Simulation summary

P$_{Ni}^{×}$ (site 1 of 3) in tetragonal Ca$_{2}$Ni$_{4}$ZnP$_{3}$ (No. 115) (relative to the pure elements, supercell of 30 atoms) was studied in PBEsol, where its defect formation enthalpy ΔH$_{f}$ equals 1.71 eV.
A neutral Ga-on-Zn antisite in ZnGa2GeO6 (P-3m1) (40-atom cell, from the pure elements) was studied in r²SCAN+D3(BJ), where its defect formation enthalpy ΔH$_{f}$ equals -1.00 eV.
Within r2SCAN, V$_{Sn}^{×}$ (next to 2 Ge and 2 Sn) in triclinic Sn$_{2}$Ge$_{5}$ (No. 2) (supercell of 28 atoms, under tin-rich conditions) is found to have a defect formation enthalpy ΔH$_{f}$ of 2.01 eV.
Within PET-MAD-S 1.6 (machine-learned potential), As$_{Nb}^{×}$ (site 2 of 2) in hexagonal Nb$_{4}$AlC$_{2}$As (No. 187) (relative to the pure elements, supercell of 32 atoms) is found to have a defect formation enthalpy ΔH$_{f}$ of 3.97 eV.
Vac$_{V}^{×}$ (site 4 of 4) in cubic V$_{15}$Ru (No. 221) (supercell of 32 atoms, under ruthenium-rich conditions) was studied in vdW-DF2 (remark: doubtful: it includes the strain energy of another functional's geometry), where its defect formation enthalpy ΔH$_{f}$ equals 1.75 eV.
Se$_{i}^{×}$ in monoclinic TaSn$_{2}$S$_{4}$Se$_{2}$ (No. 12) (relative to the pure elements, supercell of 27 atoms) was studied in vdW-DF (remark: doubtful: it includes the strain energy of another functional's geometry), where its defect formation enthalpy ΔH$_{f}$ equals 2.41 eV.
V$_{Te}^{×}$ (site 7 of 8) in monoclinic Ge$_{2}$BiSb$_{3}$Te$_{8}$ (No. 8) (relative to the pure elements, supercell of 42 atoms) was studied in HSE06 (remark: doubtful: it includes the strain energy of another functional's geometry), where its defect formation enthalpy ΔH$_{f}$ equals 1.42 eV.
Within r²SCAN+D3(BJ), V$_{Tl}^{×}$ in monoclinic Rb$_{2}$KTlI$_{4}$ (No. 10) (relative to the pure elements, supercell of 32 atoms) (remark: doubtful: it includes the strain energy of another functional's geometry) is found to have a defect formation enthalpy ΔH$_{f}$ of 2.51 eV.
Within PET-OMat-S (machine-learned potential), V$_{Si}^{×}$ (4-fold site) in tetragonal Ca$_{2}$Ni$_{4}$InSi$_{3}$ (No. 115) (relative to the pure elements, supercell of 30 atoms) is found to have a defect formation enthalpy ΔH$_{f}$ of 1.21 eV.
Zr$_{W}^{×}$ in cubic ZrV$_{4}$W (No. 216) (relative to the pure elements, supercell of 24 atoms) was studied in PBEsol, where its defect formation enthalpy ΔH$_{f}$ equals 0.42 eV.
Within LDA, S$_{i}^{×}$ in trigonal HfTaSSe$_{3}$ (No. 156) (relative to the pure elements, supercell of 24 atoms) (remark: doubtful: it includes the strain energy of another functional's geometry) is found to have a defect formation enthalpy ΔH$_{f}$ of 0.03 eV.
A neutral Rh vacancy (site 2 of 3) in La2MnRh4Ge3 (P-4m2) (30-atom cell, from the pure elements) was studied in HSE06 (remark: not the ground state; doubtful: it includes the strain energy of another functional's geometry), where its defect formation enthalpy ΔH$_{f}$ equals 2.54 eV.
Sn$_{Pt}^{×}$ (next to 3 Lu and 6 Sn) in trigonal LuPtSn (No. 157) (relative to the pure elements, supercell of 27 atoms) was studied in PET-OMat-S (machine-learned potential), where its defect formation enthalpy ΔH$_{f}$ equals 3.28 eV.
A neutral Al vacancy in ScGa3Al2N6 (P-4m2) (48-atom cell, from the pure elements) was studied in BEEF-vdW (remark: doubtful: it includes the strain energy of another functional's geometry), where its defect formation enthalpy ΔH$_{f}$ equals 8.50 eV.
Within r2SCAN, Sn$_{i}^{×}$ in cubic Ba$_{3}$SnN (No. 221) (relative to the pure elements, supercell of 40 atoms) is found to have a defect formation enthalpy ΔH$_{f}$ of -0.62 eV.
Cu$_{i}^{×}$ in rhombohedral Y$_{6}$VO$_{12}$ (No. 148) (relative to the pure elements, supercell of 38 atoms) was studied in optPBE-vdW (remark: doubtful: it includes the strain energy of another functional's geometry), where its defect formation enthalpy ΔH$_{f}$ equals -0.59 eV.
Within SOGGA11, Ga$_{i}^{×}$ in orthorhombic GaAlSb$_{2}$ (No. 21) (relative to the pure elements, supercell of 24 atoms) is found to have a defect formation enthalpy ΔH$_{f}$ of 1.40 eV.
A neutral Te vacancy (site 2 of 2) in Y6Si2SbTe3 (P-1) (36-atom cell, from the pure elements) was studied in r2SCAN, where its defect formation enthalpy ΔH$_{f}$ equals 4.34 eV.
Within PBEsol, a neutral B interstitial in SrYPt2P2 (P-3m1) (24-atom cell, from the pure elements) is found to have a defect formation enthalpy ΔH$_{f}$ of 1.67 eV.
Neutral W_{Mn} in NbWMn4 (F-43m) (supercell size: 24 atoms, reference: pure elements) was studied in PET-OMat-S (machine-learned potential), where its defect formation enthalpy ΔH$_{f}$ equals 0.76 eV.
V$_{Ge}^{×}$ (next to 3 Ge and 1 Si) in orthorhombic SiGe (No. 44) (supercell of 32 atoms, under germanium-rich conditions) was studied in rVV10 (remark: doubtful: it includes the strain energy of another functional's geometry), where its defect formation enthalpy ΔH$_{f}$ equals 2.11 eV.
Within PBEsol, Zn$_{Ag}^{×}$ in hexagonal Ag$_{3}$Zn$_{3}$In (No. 176) (relative to the pure elements, supercell of 28 atoms) is found to have a defect formation enthalpy ΔH$_{f}$ of 0.26 eV.
Within r²SCAN+rVV10, a neutral H interstitial in Mg6TiO8 (Fm-3m) (30-atom cell, from the pure elements) is found to have a defect formation enthalpy ΔH$_{f}$ of 1.68 eV.
Within HSE06, a neutral Te interstitial in Cd6Se5Te (Pmm2) (24-atom cell, from the pure elements) (remark: doubtful: it includes the strain energy of another functional's geometry) is found to have a defect formation enthalpy ΔH$_{f}$ of 2.15 eV.
V$_{O}^{×}$ (4-fold site) in monoclinic Na$_{2}$Li$_{2}$IrO$_{4}$ (No. 12) (relative to the pure elements, supercell of 27 atoms) was studied in r2SCAN, where its defect formation enthalpy ΔH$_{f}$ equals 4.30 eV.
Al$_{Au}^{×}$ (next to 4 Al, 6 Au, 3 Mg and 1 Sc) in rhombohedral MgScAu$_{4}$Al$_{2}$ (No. 166) (relative to the pure elements, supercell of 32 atoms) was studied in HSE06 (remark: doubtful: it includes the strain energy of another functional's geometry), where its defect formation enthalpy ΔH$_{f}$ equals 0.81 eV.
Se$_{i}^{×}$ in monoclinic Sr$_{2}$Cu$_{2}$ZrSe$_{5}$ (No. 12) (relative to the pure elements, supercell of 30 atoms) was studied in r2SCAN, where its defect formation enthalpy ΔH$_{f}$ equals 1.63 eV.
Within HSE06, V$_{Al}^{×}$ in rhombohedral Sc$_{3}$Al$_{3}$WO$_{12}$ (No. 146) (relative to the pure elements, supercell of 38 atoms) (remark: doubtful: it includes the strain energy of another functional's geometry) is found to have a defect formation enthalpy ΔH$_{f}$ of 9.99 eV.
N$_{i}^{×}$ in monoclinic Au$_{2}$AgTe$_{4}$ (No. 15) (relative to the pure elements, supercell of 28 atoms) was studied in HSE06 (remark: doubtful: it includes the strain energy of another functional's geometry), where its defect formation enthalpy ΔH$_{f}$ equals 2.43 eV.
Within PBEsol, Vac$_{Nb}^{×}$ in cubic NbV$_{4}$In (No. 216) (relative to the pure elements, supercell of 24 atoms) is found to have a defect formation enthalpy ΔH$_{f}$ of 3.28 eV.
V$_{Pd}^{×}$ in rhombohedral PtPd$_{3}$Cu$_{3}$ (No. 148) (relative to the pure elements, supercell of 28 atoms) was studied in r²SCAN+SOC (remark: doubtful: it includes the strain energy of another functional's geometry), where its defect formation enthalpy ΔH$_{f}$ equals 1.30 eV.
Mg$_{Pt}^{×}$ in cubic MgPtAs (No. 216) (relative to the pure elements, supercell of 48 atoms) was studied in PBEsol, where its defect formation enthalpy ΔH$_{f}$ equals 1.17 eV.